Simulation summary

Within PBE, an ultrathin sheet of ordered Ta0.5Nb0.5WS4 (remark: doubtful: it includes the strain energy of another functional's geometry) is found to have a ΔE_mix vs. isostructural 2D NbWS4 and 2D TaWS4 of -0.346 meV atom⁻¹.